At the HISS level, an O vacancy with added NH near the interface of HfO2/SiO2 on Si(001) (model 2) (at a depth of 0.0 Å in Si, measured from interface 1 between its upper (001) face and SiO$_{2}$) (remark: one site in one model; shallow levels aren't counted) shows a stable defect charge state q from VBM to CBM of Si of 0.00 e.

At the HISS level, interstitial O near the interface of SiO2 on Si(001) (model 2) (8.2 Å into the Si from interface 2, bonded to 2 Si at charge 0) (remark: one site in one model; shallow levels aren't counted) shows a stable defect charge state q from VBM to CBM of Si of 0.00 e.